DFT results

1. Y2Co3Ge5 in Ibam: r²SCAN d_NN(Co–Ge) 2.28 Å, d_NN(Y–Ge) 2.85 Å
2. Ba₂PtGe₃ in Fmmm: r²SCAN d_NN(Pt–Ge) 2.47 Å, d_NN(Ba–Ge) 3.51 Å
3. Mg2Ag2Zn5Al in P4/mbm: r²SCAN d_NN(Ag–Zn) 2.56 Å, d_NN(Mg–Ag) 2.59 Å, nearest-neighbour spacing d(Zn–Zn) 2.64 Å, d_NN(Zn–Al) 2.79 Å
4. Ti₃Ta₂MoB₄ in Amm2: r²SCAN nearest-neighbour spacing d(B–B) 1.80 Å, d_NN(Mo–B) 2.39 Å, d_NN(Ta–B) 2.40 Å, d_NN(Ti–B) 2.40 Å
5. Lu₂PoS₂ in Immm: r2SCAN+rVV10 d_NN(Lu–S) 2.65 Å, d_NN(Lu–Po) 3.06 Å
6. NH₄NaLi₂(SO₄)₂ in C2: r²SCAN d_NN(N–H) 1.02 Å, d_NN(S–O) 1.47 Å, d_NN(Li–O) 1.87 Å, d_NN(Na–O) 2.34 Å
7. BaAl₂Se₄ in P4/nbm: r2SCAN+rVV10 d_NN(Al–Se) 2.40 Å, d_NN(Ba–Se) 3.39 Å
8. MgRuNbO₆ in P4₂nm: r²SCAN d_NN(Ru–O) 1.93 Å, d_NN(Nb–O) 1.95 Å, d_NN(Mg–O) 2.06 Å
9. CuInTiS3 in Cmcm: r²SCAN d_NN(Cu–S) 2.24 Å, d_NN(Ti–S) 2.48 Å, d_NN(In–S) 3.00 Å
10. Na₂Au₃TlAs₂ in R3̄m: r²SCAN d_NN(Au–As) 2.53 Å, d_NN(Na–As) 2.96 Å, d_NN(Tl–As) 3.60 Å
11. PdGa2Al in Cmcm: r²SCAN nearest-neighbour spacing d(Ga–Ga) 2.50 Å, d_NN(Pd–Al) 2.53 Å
12. Sc₄Mg₃Al in R3̄m: r²SCAN d_NN(Sc–Al) 2.97 Å, d_NN(Sc–Mg) 3.01 Å
13. Li₂GaBS₄ in I4̄: r²SCAN d_NN(B–S) 1.94 Å, d_NN(Ga–S) 2.28 Å, d_NN(Li–S) 2.38 Å
14. LiYO₂ in Pnma: r²SCAN d_NN(Li–O) 1.90 Å, d_NN(Y–O) 2.20 Å
15. Zr₃Pd₂PtZn₃ in P6̄2m: r²SCAN d_NN(Pt–Zn) 2.60 Å, d_NN(Pd–Zn) 2.65 Å, d_NN(Zr–Pd) 2.82 Å
16. La₄SiAs₂S in P2/m: r2SCAN+rVV10 d_NN(La–Si) 3.04 Å, d_NN(La–As) 3.05 Å, d_NN(La–S) 3.05 Å
17. RbLi₄NbO₅ in P1̄: r²SCAN d_NN(Nb–O) 1.87 Å, d_NN(Li–O) 1.89 Å, d_NN(Rb–Li) 2.78 Å
18. MnFe3 in P63/mmc: r²SCAN nearest-neighbour spacing d(Fe–Fe) 2.43 Å, d_NN(Mn–Fe) 2.56 Å
19. Ca₂AgZn₅ in Cmcm: r²SCAN nearest-neighbour spacing d(Zn–Zn) 2.51 Å, d_NN(Ag–Zn) 2.61 Å, d_NN(Ca–Zn) 3.10 Å
20. Ca₂Cu₂Si₃ in Cmcm: r²SCAN nearest-neighbour spacing d(Si–Si) 2.33 Å, d_NN(Cu–Si) 2.43 Å, d_NN(Ca–Si) 2.95 Å
21. In₂SiTe₆ in C2/c: r2SCAN+rVV10 d_NN(Si–Te) 2.52 Å, d_NN(In–Te) 2.77 Å, nearest-neighbour spacing d(Te–Te) 2.78 Å
22. CuHPO4 in R-3: r2SCAN+U d_NN(H–O) 0.99 Å, d_NN(P–O) 1.52 Å, d_NN(Cu–O) 1.93 Å
23. LaRhGa₂ in Cmmm: r²SCAN d_NN(Rh–Ga) 2.53 Å, d_NN(La–Rh) 3.25 Å
24. CoPtSe₄ in C2/m: r2SCAN+rVV10 d_NN(Co–Se) 2.37 Å, d_NN(Pt–Se) 2.49 Å